The (F_i–Li_Ga) defect complex in wurtzite GaN [P6_3mc] (most favourable atomic arrangement for each defect charge) was studied in HSE06 (remark: not checked against measurements), where its relaxation volume (charge -1, Fermi level at the valence band top) equals 9.1 Å³, its relaxation volume (charge -1, Fermi level at the conduction band bottom) equals 3.0 Å³, its slope of the formation energy with tensile biaxial strain in the (001) plane (charge -1, Fermi level at the valence band top) equals -51 meV/%, its slope of the formation energy with tensile strain under uniaxial stress along [100] (charge -1, Fermi level at the valence band top, minimum over orientations) equals -22 meV/% and its slope of the formation energy with tensile strain under uniaxial stress along [100] (charge -1, Fermi level at the valence band top, maximum over orientations) equals -8 meV/%.

Within PBEsol ΔSCF on r2SCAN+rVV10 geometries, an S atom (bonded to 2 C, and to Ru of the surface) of intact adsorbed thiophene on Ru(0001) (clean surface) (surface concentration Γ = 0.99 nm⁻²) (remark: its lab check passed, but had no case like this; at best metastable, as a reacted form is lower) is found to have a core-level S 2p3/2 binding energy (from the Fermi level, calibrated to one measured line) of 163.44 eV.

Within r²SCAN, the point defect Sb_Al in alpha-Al2O3 [R-3c] (relaxed off-site Sb configuration, -2 charge state) is found to have an on-site force constant of Sb (softest direction) of 16.7 eV/Å², an on-site force constant of Sb (intermediate direction) of 28.0 eV/Å² and an on-site force constant of Sb (stiffest direction) of 28.0 eV/Å².

adsorbed OH on fluorinated bixbyite-phase Y2O3(111) with a bridging F density of 3.1 nm⁻² (adsorbed without dissociation, 0.52/nm²) was studied in r2SCAN+rVV10 (remark: the gap nearly closes, so it's sensitive to the cell and method; a bond of the surface opens), where its shortest bond from adsorbate O to surface Y equals 2.31 Å and its largest change in O-H bond length on adsorption equals -0.013 Å.

The (Zn_Ga–W_In) defect complex in InGaZnO4 [P2/m] (Ga and Zn ordered in rows, charge +2, on the In site with 6 O at 2.15 to 2.21 Å, atom: O with 1 W at 1.84 Å, 1 Zn at 2.16 Å and 1 In at 2.30 Å, 1.8 Å from the defect) was studied in r2SCAN ΔSCF (remark: such values missed their lab check), where its core-level O 1s binding-energy shift (relative to the same site in the perfect crystal) equals 1.23 eV, its core-level O 1s binding-energy shift (relative to the mean over O's sites in the perfect crystal) equals 1.12 eV, its initial-state part of the O 1s shift (relative to the same site in the perfect crystal) equals 1.50 eV and its final-state (screening) part of the O 1s shift (relative to the same site in the perfect crystal) equals -0.27 eV.

Within PBEsol + non-self-consistent spin-orbit coupling on rescaled r2SCAN geometries, a free-standing (10-10) slab, 0.84 nm thick, of MoP [P-6m2] (6 atomic planes, different top and bottom terminations (top: P), ordered array of 9.7 F adatoms per nm² on the upper surface) is found to have a density of states at the Fermi level (per atom of the conductor) of 0.681 states/(eV atom).

Within r²SCAN, oxygen at the Σ9 (114)[1-10] symmetric tilt grain boundary in fcc iridium (1 solute atom per 1.25 nm²) (remark: only its sign was checked against measurements; the parted cell's thin grains changed as it relaxed) is found to have a Rice-Wang change in the work of separation per solute atom (negative if embrittling) (solute at its most stable site on either fracture surface) of -2.53 eV and a change in the work of separation per area (solute at its most stable site on either fracture surface) of -0.32 J/m².

Within r2SCAN+rVV10, the reaction Ge2H6(g) → GeH3* + GeH3* (dissociative adsorption) at two neighbouring top atoms (bare Si and bare Si) on otherwise H-passivated Si(111) surface (surface supercell of 1.15 nm²) is found to have a zero-point correction to the adsorption energy before reaction of 0.00 eV and a zero-point correction to the reaction energy (from the separated reactants to the product) of 0.03 eV.

A Zn atom (bonded to 5 O; to 4 O without the defect; 3.66 Å from the defect) at interstitial H (charge -1; as H on metal; nearest metals Zn at 1.6 Å, In at 2.1 Å, Ga at 2.4 Å, Ga at 3.1 Å and Ga at 3.2 Å) in amorphous In-Ga-Zn oxide (In:Ga:Zn = 1:3:2) was studied in r²SCAN (remark: not checked against measurements; a learned potential made the glass; usually not the lowest form at this charge; includes a lasting rearrangement of the glass; without the cell's charged background, about 0.2 eV higher per unit of positive charge; with the core hole its sign may differ), where its initial-state Zn 1s binding-energy shift (relative to its element's mean in the defect-free film) equals -0.14 eV and its initial-state Zn 1s binding-energy shift (relative to the same atom without the defect) equals -0.57 eV.

Within r2SCAN+rVV10, NaCl-type ZnO with 25% Li and 25% Sc substitution on the cation sublattice (zero pressure, one Zn24Li12Sc12O48 SQS) is found to have an effective coordination number of O of 5.8 and a mean bond length of O of 2.130 Å.

Within DD-RSH-CAM, Mg on Si's site in alpha-Si3N4 [P31c] (on the 6c site with 4 N neighbours at a mean 1.73 Å) (remark: a further charge may be stable) is found to have a highest stable charge of 0.00 e and a lowest stable charge of -2 e.

Within LDA, wurtzite Al0.67Sc0.33N with 8.33% Ga on the cation sublattice ((0001) film, 0% biaxial strain, one Al28Sc16Ga4N48 SQS) (remark: the same calculation in r2SCAN+rVV10 missed its lab check) is found to have an optical permittivity perpendicular to c of 5.45 and an optical permittivity along c of 5.75.